First-principles data

delafossite YCuO2 in R-3m (-1% uniaxial strain along [11-20]) was studied in DFT (PBEsol), where its computed E_g^dir equals 2.648 eV.

Pt2Rb3KH4 in P-4m2 was studied in ωB97X, where its computed E_g^dir equals 6.848 eV.

LiIn4F5 in I4/m was studied in HSE06 hybrid DFT, where its computed E_g^dir equals 1.284 eV.

chalcopyrite-type zinc silicon diphosphide ((001) plane strained biaxially by +0.5%) was studied in r2SCAN meta-GGA, where its computed E_g^dir equals 1.509 eV. In experiments on unstrained ZnSiP2 (I-42d), the smallest direct gap is 3.03 eV (80 K, thermoreflection).

Cs2HfBr5I in I4mm (+1% uniaxial strain along [110]) was studied in r²SCANh, where its computed E_g^dir equals 3.790 eV.

Within GW (G₀W₀@r²SCAN), SnSi5 in Imm2 is found to have a computed E_g^dir of 1.171 eV.

Within HSE06 hybrid DFT, Ba2LuPO6 in Fm-3m (on the lattice of Ba2LuSbO6) is found to have a computed E_g^dir of 4.405 eV.

Al5In2P3As4 in R3m was studied in LC-ωPBE, where its computed E_g^dir equals 6.712 eV.